* beta-Ga2O3 (C2/m), Se on O's site, on the O site with 3 Ga neighbours at a mean 1.91 Å, net spin 1 μB at charge +1 and 0 μB at charge 0: HSE06 (remark: one charge is never the lowest (negative U)) total mass-weighted distortion ΔQ (+1/0) 2.77 amu^½ Å, maximum atomic displacement between charge states +1 and 0 0.21 Å